Computed values

tetragonal Ni₂MgCuO₄ [No. 140]
functional: r2SCAN+U
G-modulus: 98 GPa
Young's modulus E: 251 GPa

rhombohedral WMn₂NiO₆ [No. 146]
functional: r2SCAN+U
G-modulus: 55 GPa
Young's modulus E: 147 GPa

MnP-type PdGe [No. 62]
functional: DFT (r2SCAN)
G-modulus: 53 GPa
Young's modulus E: 141 GPa

orthorhombic Ga₆Fe₆Lu [No. 71]
functional: DFT (r2SCAN)
G-modulus: 73 GPa
Young's modulus E: 185 GPa

rhombohedral Ta₆Ti₈N₁₁ [No. 166]
functional: DFT (r2SCAN)
G-modulus: 151 GPa
Young's modulus E: 386 GPa

cubic Fe₃Nb₃C [No. 227]
functional: DFT (r2SCAN)
G-modulus: 114 GPa
Young's modulus E: 286 GPa

orthorhombic CrN [No. 59]
functional: DFT-PBEsol
G-modulus: 153 GPa
Young's modulus E: 387 GPa
lab value: CrN (B1-NaCl, Fm-3m): Young's modulus 400 GPa

tetragonal Ca₉Cs₂S₉BrCl [No. 123]
functional: DFT (r2SCAN)
G-modulus: 22 GPa
Young's modulus E: 54 GPa

hexagonal Cr₂Ti₄SiC₅ [No. 194]
functional: DFT (r2SCAN)
G-modulus: 152 GPa
Young's modulus E: 362 GPa

orthorhombic VNbS₄ [No. 51]
functional: r2SCAN+rVV10
G-modulus: 31 GPa
Young's modulus E: 76 GPa

hexagonal InFeO₃ [No. 194]
functional: DFT (r2SCAN)
G-modulus: 74 GPa
Young's modulus E: 196 GPa

trigonal Ta₂Ti₃N₄ [No. 164]
functional: DFT (r2SCAN)
G-modulus: 153.9 GPa

rhombohedral V₇CrSi₃BO₁₆ [No. 160]
functional: DFT (r2SCAN)
G-modulus: 111 GPa
Young's modulus E: 285 GPa

Ba3SnO [Cmcm]
functional: DFT (r2SCAN)
G-modulus: 16 GPa
Young's modulus E: 41 GPa

Sr4Ca2PbSnO2 [Cmmm]
functional: r2SCAN+rVV10
G-modulus: 43 GPa
Young's modulus E: 102 GPa

trigonal Mn₃P₂ [No. 164]
functional: DFT (r2SCAN)
G-modulus: 29 GPa
Young's modulus E: 76 GPa

Al3MoO6 [R3]
functional: r2SCAN+U
G-modulus: 123 GPa
Young's modulus E: 314 GPa

tetragonal GaIrMn [No. 119]
functional: DFT (r2SCAN)
G-modulus: 39 GPa
Young's modulus E: 106 GPa

orthorhombic MnLi₂GeO₄ [No. 31]
functional: r2SCAN+U
G-modulus: 41 GPa
Young's modulus E: 106 GPa

rhombohedral Fe₃O₄ [No. 148]
functional: r2SCAN+U
G-modulus: 22 GPa
Young's modulus E: 61 GPa
lab value: Fe3O4 (cubic, Fd-3m): Young's modulus 230 GPa (polycrystal, 293 K, isotropic average from single-crystal data); Fe3O4 (magnetite, inverse spinel, Fd-3m): shear modulus 60.3 GPa (single crystal, VRH average from single-crystal constants, GHz ultrasonic interferometry)

cubic V₄Mn₃NaO₁₂ [No. 204]
functional: r2SCAN+U
G-modulus: 105 GPa
Young's modulus E: 271 GPa

orthorhombic Al₂NiO₄ [No. 74]
functional: r2SCAN+U
G-modulus: 82 GPa
Young's modulus E: 218 GPa

rhombohedral Be₂₁Fe₄B₃ [No. 166]
functional: DFT (r2SCAN)
G-modulus: 150 GPa
Young's modulus E: 345 GPa

cubic NbBiO₄ [No. 198]
functional: DFT (r2SCAN)
G-modulus: 18 GPa
Young's modulus E: 45 GPa

orthorhombic Mn₃F₈ [No. 65]
functional: r2SCAN+U
G-modulus: 27 GPa
Young's modulus E: 74 GPa

Sr2TmRuO6 [P21/c]
functional: DFT (r2SCAN)
G-modulus: 78 GPa
Young's modulus E: 201 GPa

orthorhombic Cu₂KO₂ [No. 63]
functional: r2SCAN+U
G-modulus: 27 GPa
Young's modulus E: 70 GPa

monoclinic MoHfCl₈ [No. 3]
functional: r2SCAN+U+rVV10
G-modulus: 8 GPa
Young's modulus E: 21 GPa

tetragonal Pd₄Fe₁₂N₃ [No. 123]
functional: DFT (r2SCAN)
G-modulus: 47 GPa
Young's modulus E: 130 GPa

Ru3B4 [P63/mmc]
functional: DFT (r2SCAN)
G-modulus: 115 GPa
Young's modulus E: 306 GPa

monoclinic MoFe₂O₆ [No. 9]
functional: r2SCAN+U
G-modulus: 75 GPa
Young's modulus E: 196 GPa

monoclinic Ca₂C₃ [No. 12]
functional: r2SCAN+rVV10
G-modulus: 46 GPa
Young's modulus E: 117 GPa